K3Al2GaSb3H3 [Cm]
functional: r²SCAN+D4
remark: doubtful: it includes the strain energy of another functional's geometry
formation energy referenced to the R3m phases of KAlSbH and KGaSbH: 1.700 meV atom⁻¹